Calculated properties

When the Cu–Sn complex (Cu_i–Sn_Hf) in baddeleyite-type hafnium dioxide (charge +2, spin 1/2, about C1 symmetry, nucleus: O with 1 Cu at 1.91 Å, 2 Hf at 2.15 to 2.21 Å and 1 Sn at 2.17 Å, 1.91 Å from the atom with the most spin) is calculated with HSE06 hybrid DFT (remark: the sign means little, as η is near 1), the ¹⁷O quadrupolar coupling constant CQ is -3.28 MHz and the EFG asymmetry parameter η is 0.95.

We ran r2SCAN on HSE06 geometries on the F–C complex (F_O–C_O) in sapphire (aluminium oxide) (charge +1, spin 1, about C1 symmetry, nucleus: O with 4 Al at 1.86 to 2.09 Å, 2.56 Å from the atom with the most spin) (remark: the ground state is unsure) and found that its ¹⁷O quadrupolar coupling constant CQ is 2.51 MHz and its spin-up minus spin-down electron count in the atom's Voronoi cell is 0.072 electrons.